Computed values

According to SCAN, Nb substituting for Si in Co2HfSi2 (I4/mmm) (1 in 10) (remark: doubtful: it includes the strain energy of another functional's geometry) has an energy of substitution of 4.05 eV.

At the PBEsol level, HfNb2Mo8 (C2/m) shows a lowest q = 0 optical phonon frequency ν_opt (minus sign if imaginary) of 103.3 cm-1.